Calculated properties

Within harmonic transition-state theory on rev-vdW-DF2, the reaction Al(CH3)ClI* → AlClI* + CH3* on Al/Sc-terminated Al3Sc(111) (remark: this method missed its lab check on barriers) is found to have a log10 of the rate constant of the forward reaction in s⁻¹ at 200 °C of 1.7, a log10 of the rate constant of the forward reaction in s⁻¹ at 300 °C of 3.5, a log10 of the rate constant of the forward reaction in s⁻¹ at 400 °C of 4.8, a log10 of the backward rate constant in site⁻¹ s⁻¹ at 300 °C and unit coverages of 7.9 and a log10 of the reaction probability per incident gas molecule at 300 °C of 0.0. Within harmonic transition-state theory on RPBE//rev-vdW-DF2, the reaction PO* → O* + P* on Ir(211) is found to have a log10 of the rate constant of the forward reaction in s⁻¹ at 200 °C of 2.1, a log10 of the rate constant of the forward reaction in s⁻¹ at 300 °C of 3.9, a log10 of the rate constant of the forward reaction in s⁻¹ at 400 °C of 5.1 and a log10 of the backward rate constant in site⁻¹ s⁻¹ at 300 °C and unit coverages of 1.2. Within harmonic transition-state theory on rev-vdW-DF2, CH2CHCHC(ads) → CHCHCHC(ads) + H(ads) on Al-terminated Al3Ti(110) (remark: this method missed its lab check on barriers) is found to have a log10 of the rate constant of the forward reaction in s⁻¹ at 200 °C of 0.2, a log10 of the rate constant of the forward reaction in s⁻¹ at 300 °C of 2.6, a log10 of the rate constant of the forward reaction in s⁻¹ at 400 °C of 4.2 and a log10 of the backward rate constant in site⁻¹ s⁻¹ at 300 °C and unit coverages of 2.2. Within harmonic transition-state theory on RPBE//rev-vdW-DF2, the elementary step CH3NCH* → CH3N* + CH* on RhAl(110) with mixed Al/Rh termination is found to have a log10 of the rate constant of the forward reaction in s⁻¹ at 200 °C of -3.8, a log10 of the rate constant of the forward reaction in s⁻¹ at 300 °C of -0.9, a log10 of the rate constant of the forward reaction in s⁻¹ at 400 °C of 1.2 and a log10 of the backward rate constant in site⁻¹ s⁻¹ at 300 °C and unit coverages of 3.5. Within harmonic transition-state theory on rev-vdW-DF2, the reaction Ru(dmbd)(CO)3* → Ru(CO)3* + dmbd* on Ru(10-11) (dmbd: 2,3-dimethylbutadiene) (remark: this method missed its lab check on barriers; it probably has a faster way to split; only an estimate, as no saddle converged) is found to have a log10 of the rate constant of the forward reaction in s⁻¹ at 200 °C of 8.5, a log10 of the rate constant of the forward reaction in s⁻¹ at 300 °C of 9.6, a log10 of the rate constant of the forward reaction in s⁻¹ at 400 °C of 10.4 and a log10 of the reaction probability per incident gas molecule at 300 °C of 0.0. conversion of the ring species cyclo[CH2CH2CH2CH2CH2CH2CH2CH]* to cyclo[CH2CH2CH2CH2CH2CH2CHCH]* with release of H* onto Rh(211) was studied in harmonic transition-state theory on optB88-vdW//rev-vdW-DF2 (remark: the same calculation in rev-vdW-DF2 missed its lab check on barriers), where its log10 of the rate constant of the forward reaction in s⁻¹ at 200 °C equals 12.5, its log10 of the rate constant of the forward reaction in s⁻¹ at 300 °C equals 12.5, its log10 of the rate constant of the forward reaction in s⁻¹ at 400 °C equals 12.6 and its log10 of the backward rate constant in site⁻¹ s⁻¹ at 300 °C and unit coverages equals 6.7. Within harmonic transition-state theory on r2SCAN+rVV10//rev-vdW-DF2, MoO2Br2* + SiH3* → MoO2Br* + SiH3Br* on tetragonal MoSi2(112) (Si termination) (remark: the same calculation in rev-vdW-DF2 missed its lab check on barriers) is found to have a log10 of the forward rate constant in s⁻¹ at 200 °C, per site at unit coverages of 0.2, a log10 of the forward rate constant in s⁻¹ at 300 °C, per site at unit coverages of 2.3 and a log10 of the forward rate constant in s⁻¹ at 400 °C, per site at unit coverages of 3.7. the adsorbed-state dissociation Ir(CH3NC(CH3)NCH2)* → Ir* + CH3NC(CH3)NCH2* on IrAl(110) terminated by both Al and Ir was studied in harmonic transition-state theory on RPBE//rev-vdW-DF2 (remark: the barrier may be too low, as DFT didn't follow the whole path), where its log10 of the rate constant of the forward reaction in s⁻¹ at 200 °C equals 1.8, its log10 of the rate constant of the forward reaction in s⁻¹ at 300 °C equals 3.7, its log10 of the rate constant of the forward reaction in s⁻¹ at 400 °C equals 5.1 and its log10 of the backward rate constant in site⁻¹ s⁻¹ at 300 °C and unit coverages equals 3.8. MoO(HCl)NCl2* dissociation to MoONCl2* + HCl* on β-Mo2N(001) (Mo/N termination) was studied in harmonic transition-state theory on rev-vdW-DF2 (remark: this method missed its lab check on barriers; the surface itself rearranges; only an estimate, as no saddle converged), where its log10 of the rate constant of the forward reaction in s⁻¹ at 200 °C equals -17.0, its log10 of the rate constant of the forward reaction in s⁻¹ at 300 °C equals -11.6, its log10 of the rate constant of the forward reaction in s⁻¹ at 400 °C equals -7.9 and its log10 of the backward rate constant in site⁻¹ s⁻¹ at 300 °C and unit coverages equals -14.4. Within harmonic transition-state theory on optB88-vdW//rev-vdW-DF2, the carbon-depositing step CCN* → CN* + C* on silicon-terminated Mo3Si(110) (remark: the same calculation in rev-vdW-DF2 missed its lab check on barriers) is found to have a log10 of the rate constant of the forward reaction in s⁻¹ at 200 °C of -3.0, a log10 of the rate constant of the forward reaction in s⁻¹ at 300 °C of 0.0, a log10 of the rate constant of the forward reaction in s⁻¹ at 400 °C of 2.1 and a log10 of the backward rate constant in site⁻¹ s⁻¹ at 300 °C and unit coverages of 8.3. Within harmonic transition-state theory on r2SCAN+rVV10//rev-vdW-DF2, the elementary step Al(C2H5)2Cl* → Al(C2H5)Cl* + C2H5* on CoAl(110) with mixed Al/Co termination (remark: the same calculation in rev-vdW-DF2 missed its lab check on barriers; the slab's lower magnetic state isn't used) is found to have a log10 of the rate constant of the forward reaction in s⁻¹ at 200 °C of 11.8, a log10 of the rate constant of the forward reaction in s⁻¹ at 300 °C of 11.9, a log10 of the rate constant of the forward reaction in s⁻¹ at 400 °C of 12.0, a log10 of the backward rate constant in site⁻¹ s⁻¹ at 300 °C and unit coverages of 5.3 and a log10 of the reaction probability per incident gas molecule at 300 °C of 0.0. Within harmonic transition-state theory on r2SCAN+rVV10//rev-vdW-DF2, the reaction Si3H8* + Br* → SiH3SiH2SiH2* + HBr* on Si-terminated TaSi2(10-12) (remark: the same calculation in rev-vdW-DF2 missed its lab check on barriers) is found to have a log10 of the forward rate constant in s⁻¹ at 200 °C, per site at unit coverages of -3.6, a log10 of the forward rate constant in s⁻¹ at 300 °C, per site at unit coverages of -0.4, a log10 of the forward rate constant in s⁻¹ at 400 °C, per site at unit coverages of 1.8 and a log10 of the backward rate constant in site⁻¹ s⁻¹ at 300 °C and unit coverages of 4.6. Within harmonic transition-state theory on r2SCAN+rVV10//rev-vdW-DF2, the reaction SiBr2CH3* → CH3* + SiBr2* on Si-terminated C49-TiSi2(021) (axes a < c < b) (remark: the same calculation in rev-vdW-DF2 missed its lab check on barriers; a lower path, on which other bonds change too, may exist) is found to have a log10 of the rate constant of the forward reaction in s⁻¹ at 200 °C of -3.8, a log10 of the rate constant of the forward reaction in s⁻¹ at 300 °C of -0.9, a log10 of the rate constant of the forward reaction in s⁻¹ at 400 °C of 1.1 and a log10 of the backward rate constant in site⁻¹ s⁻¹ at 300 °C and unit coverages of -4.1. the surface reaction CH3CN_ads → CH2CN_ads + H_ads on CoSi(100), Co/Si termination was studied in harmonic transition-state theory on rev-vdW-DF2 (remark: this method missed its lab check on barriers), where its log10 of the rate constant of the forward reaction in s⁻¹ at 200 °C equals 2.6, its log10 of the rate constant of the forward reaction in s⁻¹ at 300 °C equals 4.4, its log10 of the rate constant of the forward reaction in s⁻¹ at 400 °C equals 5.6, its log10 of the backward rate constant in site⁻¹ s⁻¹ at 300 °C and unit coverages equals 8.2 and its log10 of the reaction probability per incident gas molecule at 300 °C equals -1.1. Within harmonic transition-state theory on optB88-vdW//rev-vdW-DF2, the reaction Cu(hfac)2* → Cu(hfac)* + hfac* on Al-terminated θ-CuAl2(001) precovered with 1.1 hfac per nm² (1.83 nm² cell, hfac: hexafluoroacetylacetonate) (remark: the same calculation in rev-vdW-DF2 missed its lab check on clean surfaces' barriers; the surface itself rearranges; the layer rearranges into a higher form than its reference, and a lower one may exist; only an estimate, as no saddle converged; may be too fast, as any rise to the separated fragments isn't counted) is found to have a log10 of the rate constant of the forward reaction in s⁻¹ at 200 °C of 11.8, a log10 of the rate constant of the forward reaction in s⁻¹ at 300 °C of 11.9 and a log10 of the rate constant of the forward reaction in s⁻¹ at 400 °C of 12.0. the reaction Mo(PhEt)2* → Mo(cyclo[C(CHCH3)CHCHCHCHCH])(PhEt)* + H* on Mo(110) (PhEt: ethylbenzene) was studied in harmonic transition-state theory on rev-vdW-DF2 (remark: this method missed its lab check on barriers), where its log10 of the rate constant of the forward reaction in s⁻¹ at 200 °C equals 10.6, its log10 of the rate constant of the forward reaction in s⁻¹ at 300 °C equals 11.1, its log10 of the rate constant of the forward reaction in s⁻¹ at 400 °C equals 11.5, its log10 of the backward rate constant in site⁻¹ s⁻¹ at 300 °C and unit coverages equals -21.1 and its log10 of the reaction probability per incident gas molecule at 300 °C equals 0.0.